{"formula": "a-InGaZnO4 (low density, 5.53 g/cc)", "case": "nearest metal to an H on metal at an O vacancy holding one H (charge +1)", "xc": "HSE06 on r²SCAN geometries", "remark": "such values missed their lab check; a learned potential made the glass; some sites include a lasting rearrangement of the glass", "⁶⁷Zn QCC magnitude (C_Q), avg. of 4 sites where the metal is Zn [MHz]": 22.1, "smallest absolute ⁶⁷Zn quadrupole coupling constant C_Q among 4 sites occupied by Zn [MHz]": 19.8, "maximum absolute nuclear quadrupole coupling constant C_Q of zinc-67 among 4 sites where that atom is zinc [MHz]": 27.1, "1σ spread in the magnitude of C_Q(⁶⁷Zn) across 4 Zn sites [MHz]": 3.4, "⁷¹Ga nuclear quadrupole coupling constant C_Q (mean absolute value, 14 sites with Ga in that position) [MHz]": 18.2, "⁷¹Ga nuclear quadrupole coupling constant C_Q (smallest absolute value, 14 sites with Ga in that position) [MHz]": 9.8}
{"formula": "α-cristobalite SiO2(101) with 4.9 single silanols per nm²", "case": "etch step (*O)3SiF + H2O(g) + H2O(g) → (*O)2SiF(OH) + *OH + H2O(g) (H2O breaking the Si-O back bond, with a second H2O as the proton's relay), 1.63 nm² cell", "xc": "r²SCAN+rVV10", "remark": "not checked against measurements", "combined adsorption energy E_ads of both molecules in the pre-reaction complex (negative if favourable) [eV]": -1.25, "net energy change from isolated reactants to isolated products [eV]": 0.24, "reaction energy ΔE at the most favourable site found (isolated reactants to isolated products) [eV]": -0.20, "final-state energy relative to the separated reactants (products still adsorbed) [eV]": -0.23}
{"formula": "diamond cubic Si", "sg": "Fd-3m", "case": "Al on Si's site next to interstitial Cr, charge 0, spin 5/2, about C3v symmetry, nucleus: Al with 4 Si at 2.36 to 2.49 Å and 1 Cr at 2.51 Å, part of the defect, 2.51 Å from the atom with the most spin", "xc": "r²SCAN on HSE06 geometries", "e²qQ/h of ²⁷Al [MHz]": -12.0, "integrated spin magnetization in the atom's Voronoi volume [electrons]": 0.090}
{"formula": "bare Ru(0001)", "case": "(diisopropylamino)silane adsorbed, 1.01 nm² cell, gas at 10 Pa", "xc": "transition-state theory on r²SCAN+rVV10", "remark": "a lower, reacted state exists", "log10 of the equilibrium fractional coverage of the molecular (non-dissociated) precursor state at 250 °C, ignoring its reactions": -3.4}
{"formula": "amorphous HfO2 with 6.7 OH per nm², carrying the product of Ru(dmbd)(CO)3 → Ru(dmbd)(CO)2* + CO", "case": "reaction Ru(dmbd)(CO)2* + H2 → Ru(dmbd)(CO)(H2)* + CO, 1.19 nm² cell", "xc": "r²SCAN+rVV10", "remark": "one patch of a glass that a learned potential made; the precursor's own reaction is doubtful", "r(Ru–H) for the bond formed, product structure [Å]": 1.78}